Calculated properties

Q: What does DFT-r2SCAN give for monoclinic Al2 Cu2 P7 Si3 [C2]?
A: The net spin moment is 0.00 Bohr magnetons per atom.

Task: estimate the DFT-r2SCAN result for KSn2BrF4 [P4/mmm].
Answer: volume 19.4 A^3/atom